Simulation summary

an Al1 U1(111) slab [Cmcm] was studied in r²SCAN, where its surface energy σ equals 1.4 J/m^2.
Within HSE, Mg1 Sb2 [I4$_{1}$22] is found to have a calculated smallest valence-to-conduction band separation at the same k-point of 1.40 eV.
Within GGA-PBEsol, LaMgBi2 [P4/nmm] is found to have a modulus of elasticity in shear of 25 GPa and a Young's modulus of elasticity of 64 GPa.
Within r²SCAN, Cd7 Cs3 [Cmmm] is found to have a volume of 37 A^3/atom.
Within ensemble Monte Carlo (on r²SCAN's valleys corrected by HSE06), Al1 Na1 S2 [I-42d] is found to have an electron ⟨v⟩ over the first 50 nm travelled at F = 100 kV/cm of 0.90 10⁷ cm/s and an electron drift velocity v$_{d}$ at E = 100 kV/cm of 0.94 10⁷ cm/s.
Within r²SCAN, an In4 Li1 Sr1(150) slab [Cmcm] is found to have a vacuum work function of 3.5 eV.
Within r²SCAN+U, Bi1 Cr1 La1 O6 [Cc] is found to have a formation energy per atom of -2.2 eV atom⁻¹.
Li1 N3 V2 [C2/m] was studied in r²SCAN (remark: the magnetic order is undecided), where its largest atomic magnetic moment equals 0.33 Bohr magnetons, its saturation magnetization equals 0.10 T and its unsigned degree of spin polarisation at E$_{F}$ equals 7 %.
Within r²SCAN+U, under hydrostatic pressure, Mg4VO5 [I4/m] is found to have a hydrostatic bulk modulus of 171 GPa.
Within r²SCAN+U, Ni1 O4 V1 [C2/m] is found to have a compression modulus of 130 GPa.
Within r²SCAN, Hg1 Ti1 [P4/mmm] is found to have an intermediate-to-maximum principal plasma frequency ratio of 1, a solar absorptance α$_{s}$ (flat surface) of 47 %, a visible light transmission (VLT) at 10 nm film thickness of 26 %, a −Re(ε)/Im(ε) at a wavelength of 300 nm of 0.00, a reflectivity R(λ = 300 nm) of 36 % and a reflectance contrast between polarisations at 300 nm of 12 points.
Ga1 N2 Ti4 [Cmcm] was studied in r²SCAN, where its bulk resistivity at room temperature equals 36 μΩ·cm.